{"formula": "spinel MgV₂O₄", "case": "+1% (001) biaxial strain", "xc": "r2SCAN", "remark": "not the ground state", "calculated band gap E_g [eV]": 0.0}